## GaInPdSr (R3m)
r2SCAN results
absorption cross section per particle volume (C$_{abs}$/V) for a small sphere immersed in water, 400 to 700 nm: 32 μm²/μm³
absorption cross section per particle volume (C$_{abs}$/V) for a small sphere immersed in water, 700 to 1350 nm: 7.2 μm²/μm³

## Ba2CaGa2As4 (C2/m)
r²SCAN+rVV10 shifted to the HSE06 gap results
calculated blueshift of the absorption onset from the bandgap: 0.09 eV
direct absorption onset at α = 10 μm⁻¹: 1.97 eV
direct absorption coefficient at 589 nm: 11 per μm
ideal solar cell efficiency η (thickness L = 0.5 μm, direct absorption): 13.5 %

## Sn$_4$Cu$_4$Ho$_3$ (Immm)
r2SCAN results
CIELAB lightness L*: 75
CIE a*: -1
color parameter b*: -2
chroma C*: 2

## CsVOF3 (Pbam)
r²SCAN+U results
band-gap shift per unit pressure: -9.0 meV/GPa
calculated band-gap deformation potential dE_g/d ln V: 0.26 eV
calculated logarithmic volume derivative of the minimum direct bandgap: 0.26 eV
slope of ln(magnetic moment) vs. ln(volume): 0.11
inverse volume compressibility: 29.6 GPa

## Co$_2$TaB$_2$ (P2$_1$/m)
r2SCAN results
mean imaginary dielectric constant ε₂ due to interband transitions at wavelengths of 800 to 2500 nm: 36

## FeCoSbO$_6$ (P$\bar{3}$1c)
r²SCAN+U results
antimony electric field gradient (V$_{zz}$): 6.09 ×10²¹ V/m²
Sb quadrupolar asymmetry parameter η$_Q$: 0.00
Sb NQCC (absolute value): 79.9 MHz
max. NQR freq. (Sb): 24.0 MHz
oxygen electric field gradient (V$_{zz}$): -11.7 ×10²¹ V/m²
O quadrupolar asymmetry parameter η$_Q$: 0.22

## Au$_2$AgMgSr (I$\bar{4}$m2)
r2SCAN results
single-crystal elastic constant C11: 73.4 GPa
single-crystal elastic constant C12: 55.5 GPa
single-crystal elastic constant C13: 57.2 GPa
single-crystal elastic constant C33: 108 GPa
single-crystal elastic constant C44: 22.2 GPa
single-crystal elastic constant C66: 26.5 GPa

## BaCoP (Cmce)
r2SCAN results
mean atoms-in-molecules (AIM) charge on Ba: 1.23 e
mean atoms-in-molecules (AIM) charge on Co: -0.13 e
mean atoms-in-molecules (AIM) charge on P: -1.10 e

## Zr4C3P (P63/mmc)
r2SCAN results
bulk elastic modulus: 203 GPa

## C$_4$H$_5$N$_3$O$_5$ (Cmc2$_1$)
r²SCAN+rVV10 shifted to the HSE06 gap results
refractive index n along [100] at λ = 589 nm: 1.45
refractive index for 589 nm light polarised parallel to the b-axis: 2.04
index of refraction for c-polarized light (589 nm): 1.78

## SrPd2AsP (I4/mmm)
r2SCAN results
strontium electric field gradient (V$_{zz}$): -0.87 ×10²¹ V/m²
Sr quadrupolar asymmetry parameter η$_Q$: 0.00
Sr NQCC (absolute value): 6.40 MHz
max. NQR freq. (Sr): 1.07 MHz
arsenic electric field gradient (V$_{zz}$): 9.11 ×10²¹ V/m²
As quadrupolar asymmetry parameter η$_Q$: 0.00

## Rh$_3$Hf$_2$Sc (P4/mmm)
r2SCAN results
interband imaginary permittivity ε″ at 0.5 eV: 51
interband imaginary permittivity ε″ at 0.75 eV: 21
interband imaginary permittivity ε″ at 1 eV: 11
interband imaginary permittivity ε″ at 1.25 eV: 10
interband imaginary permittivity ε″ at 1.5 eV: 10
interband imaginary permittivity ε″ at 2 eV: 9.4

## EuHAsO$_4$ (P2/c)
r2SCAN results
d$_{NN}$(H–O): 1.20 Å
d$_{NN}$(As–O): 1.67 Å
d$_{NN}$(Eu–O): 2.53 Å

## La$_6$P$_2$SeS$_3$ (C2/m)
r²SCAN+rVV10 results
real part of the dielectric constant at a wavelength of 633 nm: 1.5
imaginary dielectric function ε$_2$(633 nm): 1.3

## SnIr$_2$Mg$_2$ (Immm)
r2SCAN results
ħω_p (intraband, unscreened): 5.03 eV
minimum unscreened plasma energy over polarizations: 4.15 eV
lowest plasmon energy: 16.04 eV
negative of the ratio of the real to the imaginary part of the permittivity at 633 nm: 0.14
fraction of incident sunlight absorbed by an opaque specimen: 46 %
luminous transmittance T$_{lum}$ for a 10 nm thin film: 34 %

## GaMn$_3$Ti$_4$ (P4/mmm)
r2SCAN results
average volume of titanium atoms by Bader partitioning: 10.6 Å³
average volume of manganese atoms by Bader partitioning: 17.2 Å³
average volume of gallium atoms by Bader partitioning: 19.0 Å³